First-principles data

| Crystal | Symmetry | Functional | Result |
|---|---|---|---|
| GaTeI7 | Pc | r²SCAN+rVV10 | per-atom electron population of the occupied Ga(4s) states 1.1; centroid of the occupied Ga 4s PDOS (E_VBM = 0) -6.94 eV; per-atom electron population of the occupied Ga(4p) states 1.8; per-atom electron population of the occupied Te(5s) states 1.9; centroid of the occupied Te 5s PDOS (E_VBM = 0) -11.66 eV; per-atom electron population of the occupied Te(5p) states 3.3 |
| CsBiCl14 | P1 | r²SCAN+rVV10 | per-atom electron population of the occupied Cs(5p) states 6.0; centroid of the occupied Cs 5p PDOS (E_VBM = 0) -6.51 eV; per-atom electron population of the occupied Bi(6s) states 1.9; centroid of the occupied Bi 6s PDOS (E_VBM = 0) -9.05 eV; per-atom electron population of the occupied Bi(6p) states 1.8; per-atom electron population of the occupied Cl(3p) states 5.1 |
| TlCdPuBr6 | P-31c | r²SCAN+U | per-atom electron population of the occupied Tl(6s) states 2.0; centroid of the occupied Tl 6s PDOS (E_VBM = 0) -3.68 eV; per-atom electron population of the occupied Tl(6p) states 0.7; per-atom electron population of the occupied Cd(4d) states 10; centroid of the occupied Cd 4d PDOS (E_VBM = 0) -7.74 eV; per-atom electron population of the occupied Pu(6d) states 1.8 |
| MnRh4AuGa2 | P4/mmm | r2SCAN | per-atom electron population of the occupied Ga(4s) states 1.2; occupied Ga 4s band center relative to the Fermi level -7.04 eV; per-atom electron population of the occupied Ga(4p) states 2.2; occupied Ga 4p band center relative to the Fermi level -3.82 eV |
| TlRuO3 | R-3 | r²SCAN+rVV10 | per-atom electron population of the occupied Tl(6s) states 1.7; centroid of the occupied Tl 6s PDOS (E_VBM = 0) -3.97 eV; per-atom electron population of the occupied Tl(6p) states 0.7; centroid of the occupied Tl 6p PDOS (E_VBM = 0) -3.92 eV; per-atom electron population of the occupied Ru(4d) states 5.6; centroid of the occupied Ru 4d PDOS (E_VBM = 0) -4.58 eV |
| LaFeC | C2/m | r2SCAN | per-atom electron population of the occupied C(2p) states 3.3; occupied C 2p band center relative to the Fermi level -3.97 eV |
| Mg3CuGa3 | C2/m | r2SCAN | per-atom electron population of the occupied Cu(3d) states 9.7; occupied Cu 3d band center relative to the Fermi level -3.66 eV; per-atom electron population of the occupied Ga(4s) states 1.4; occupied Ga 4s band center relative to the Fermi level -6.43 eV; per-atom electron population of the occupied Ga(4p) states 3.0; occupied Ga 4p band center relative to the Fermi level -2.87 eV |
| Sc6Ni13Ga4 | Im-3m | r2SCAN | per-atom electron population of the occupied Sc(3d) states 1.9; occupied Sc 3d band center relative to the Fermi level -2.45 eV; per-atom electron population of the occupied Ni(3d) states 8.9; occupied Ni 3d band center relative to the Fermi level -2.23 eV; per-atom electron population of the occupied Ga(4s) states 1.3; occupied Ga 4s band center relative to the Fermi level -7.48 eV |
| Ca2Pt5Be4 | Fmmm | r2SCAN | per-atom electron population of the occupied Pt(5d) states 9.0; occupied Pt 5d band center relative to the Fermi level -3.76 eV |
| Zr3Ni2 | Immm | r2SCAN | per-atom electron population of the occupied Zr(4d) states 3.2; occupied Zr 4d band center relative to the Fermi level -1.89 eV; per-atom electron population of the occupied Ni(3d) states 8.8; occupied Ni 3d band center relative to the Fermi level -2.52 eV |
| Zn3TeS2 | Cc | r2SCAN | per-atom electron population of the occupied Zn(3d) states 10; centroid of the occupied Zn 3d PDOS (E_VBM = 0) -6.62 eV; per-atom electron population of the occupied Te(5s) states 1.9; centroid of the occupied Te 5s PDOS (E_VBM = 0) -10.84 eV; per-atom electron population of the occupied Te(5p) states 5.1; centroid of the occupied Te 5p PDOS (E_VBM = 0) -2.01 eV |
| Y2RhBi | P21/m | r²SCAN+rVV10 | per-atom electron population of the occupied Bi(6p) states 3.8; occupied Bi 6p band center relative to the Fermi level -2.88 eV |
| FrZnVP6O18 | P1 | r²SCAN+U | per-atom electron population of the occupied Zn(3d) states 10; centroid of the occupied Zn 3d PDOS (E_VBM = 0) -4.01 eV; per-atom electron population of the occupied V(3d) states 3.0; centroid of the occupied V 3d PDOS (E_VBM = 0) -2.14 eV; per-atom electron population of the occupied P(3p) states 1.0; centroid of the occupied P 3p PDOS (E_VBM = 0) -6.61 eV |
| MgPd2P | Pnma | r2SCAN | per-atom electron population of the occupied Pd(4d) states 9.3; occupied Pd 4d band center relative to the Fermi level -3.62 eV; per-atom electron population of the occupied P(3p) states 3.9; occupied P 3p band center relative to the Fermi level -4.82 eV |
| ScHf3As4 | I4/mmm | r2SCAN | per-atom electron population of the occupied Sc(3d) states 1.9; occupied Sc 3d band center relative to the Fermi level -3.31 eV; per-atom electron population of the occupied Hf(5d) states 3.0; per-atom electron population of the occupied As(4s) states 1.5; occupied As 4s band center relative to the Fermi level -12.19 eV; per-atom electron population of the occupied As(4p) states 3.9 |
| La2Sc3Si4 | P21/c | r2SCAN | per-atom electron population of the occupied Si(3p) states 3.1; occupied Si 3p band center relative to the Fermi level -2.36 eV |
| C20H15N3O | P-1 | r²SCAN+rVV10 | per-atom electron population of the occupied C(2p) states 2.8; centroid of the occupied C 2p PDOS (E_VBM = 0) -4.80 eV; per-atom electron population of the occupied H(1s) states 0.7; centroid of the occupied H 1s PDOS (E_VBM = 0) -5.84 eV; per-atom electron population of the occupied O(2p) states 4.6; centroid of the occupied O 2p PDOS (E_VBM = 0) -3.58 eV |
| Mg5Ga2As6 | Pbam | r2SCAN | per-atom electron population of the occupied Ga(4s) states 1.1; occupied Ga 4s band center relative to the Fermi level -7.94 eV; per-atom electron population of the occupied Ga(4p) states 2.0; per-atom electron population of the occupied As(4s) states 1.7; occupied As 4s band center relative to the Fermi level -11.16 eV; per-atom electron population of the occupied As(4p) states 4.3 |
| La2NpS5 | Pnma | r2SCAN | per-atom electron population of the occupied La(5d) states 1.7; per-atom electron population of the occupied La(4f) states 0.2; centroid of the occupied La 4f PDOS (E_VBM = 0) -1.68 eV; per-atom electron population of the occupied Np(6d) states 2.3; per-atom electron population of the occupied Np(5f) states 3.9; centroid of the occupied Np 5f PDOS (E_VBM = 0) -0.70 eV |
| C11H10O3N2S | Cm | r²SCAN+rVV10 | per-atom electron population of the occupied C(2p) states 2.6; centroid of the occupied C 2p PDOS (E_VBM = 0) -4.76 eV; per-atom electron population of the occupied H(1s) states 0.7; centroid of the occupied H 1s PDOS (E_VBM = 0) -5.21 eV; per-atom electron population of the occupied O(2p) states 4.6; centroid of the occupied O 2p PDOS (E_VBM = 0) -3.25 eV |
| La2MnNi2 | Immm | r2SCAN | per-atom electron population of the occupied La(5d) states 2.5; occupied La 5d band center relative to the Fermi level -2.03 eV; per-atom electron population of the occupied La(4f) states 0.2; occupied La 4f band center relative to the Fermi level -1.58 eV; per-atom electron population of the occupied Mn(3d) states 5.5; occupied Mn 3d band center relative to the Fermi level -3.23 eV |
| YHg2 | P6/mmm | r2SCAN | per-atom electron population of the occupied Y(4d) states 2.5; occupied Y 4d band center relative to the Fermi level -2.20 eV; per-atom electron population of the occupied Hg(5d) states 9.9; occupied Hg 5d band center relative to the Fermi level -7.86 eV |
| ScMnC | C2/m | r2SCAN | per-atom electron population of the occupied Sc(3d) states 1.9; occupied Sc 3d band center relative to the Fermi level -2.51 eV; per-atom electron population of the occupied Mn(3d) states 5.7; occupied Mn 3d band center relative to the Fermi level -2.68 eV; per-atom electron population of the occupied C(2p) states 3.5; occupied C 2p band center relative to the Fermi level -3.92 eV |
| BaLaIn2 | P4/mmm | r2SCAN | per-atom electron population of the occupied In(5s) states 1.4; occupied In 5s band center relative to the Fermi level -5.22 eV; per-atom electron population of the occupied In(5p) states 2.3; occupied In 5p band center relative to the Fermi level -1.32 eV |
| FrMnP | P4/nmm | r²SCAN+rVV10 | per-atom electron population of the occupied Mn(3d) states 5.5; centroid of the occupied Mn 3d PDOS (E_VBM = 0) -2.86 eV; per-atom electron population of the occupied P(3p) states 4.5; centroid of the occupied P 3p PDOS (E_VBM = 0) -2.48 eV |
| MnNiCuAl | F-43m | r2SCAN | per-atom electron population of the occupied Al(3p) states 2.9; occupied Al 3p band center relative to the Fermi level -3.79 eV |
| Gd3AuO6 | P-1 | r2SCAN | per-atom electron population of the occupied Gd(5d) states 1.2; centroid of the occupied Gd 5d PDOS (E_VBM = 0) -2.54 eV; per-atom electron population of the occupied Gd(4f) states 7.1; centroid of the occupied Gd 4f PDOS (E_VBM = 0) -2.32 eV; per-atom electron population of the occupied Au(5d) states 8.8; centroid of the occupied Au 5d PDOS (E_VBM = 0) -3.88 eV |
| La3Si2O8F | C2/c | r2SCAN | per-atom electron population of the occupied O(2p) states 4.9; centroid of the occupied O 2p PDOS (E_VBM = 0) -1.99 eV; per-atom electron population of the occupied F(2p) states 5.6; centroid of the occupied F 2p PDOS (E_VBM = 0) -2.99 eV |
| ordered NaSe0.75S0.25 | P3m1 | r2SCAN | per-atom electron population of the occupied Se(4p) states 4.8; centroid of the occupied Se 4p PDOS (E_VBM = 0) -2.22 eV; per-atom electron population of the occupied S(3p) states 4.8; centroid of the occupied S 3p PDOS (E_VBM = 0) -2.55 eV |
| Ag7Zn2InSb2 | Cmmm | r2SCAN | per-atom electron population of the occupied In(5p) states 2.5; occupied In 5p band center relative to the Fermi level -3.39 eV; per-atom electron population of the occupied Sb(5s) states 1.8; occupied Sb 5s band center relative to the Fermi level -9.52 eV; per-atom electron population of the occupied Sb(5p) states 4.1; occupied Sb 5p band center relative to the Fermi level -3.33 eV |
| 12H-Na2Ba6Mn2Ru2O17 | - | r²SCAN+U | per-atom electron population of the occupied O(2p) states 5.0; centroid of the occupied O 2p PDOS (E_VBM = 0) -2.96 eV |
| elpasolite K2NaInF6 | - | r2SCAN | per-atom electron population of the occupied F(2p) states 5.7; centroid of the occupied F 2p PDOS (E_VBM = 0) -0.82 eV |